| Formula | Space group | Method | Magnetic moment per atom [μB per atom] |
|---|---|---|---|
| LaNiIn | P-62m | DFT (r2SCAN) | 0.00 |
| Cu2MoBr6 | C2/m | r²SCAN+rVV10 | 0.00 |
| Ta4Fe3 | P6/mmm | r²SCAN+rVV10 | 0.68 |
| Y8GeSi7O28 | Cm | r²SCAN0 | 0.00 |
| YHgIn | P-62m | DFT (r2SCAN) | 0.00 |
| Ca7ZnHf12O32 | Cm | DFT (r2SCAN) | 0.00 |
| Sr2Zr3O8 | C2/m | DFT (r2SCAN) | 0.00 |
| MgGa | I41/a | DFT (r2SCAN) | 0.00 |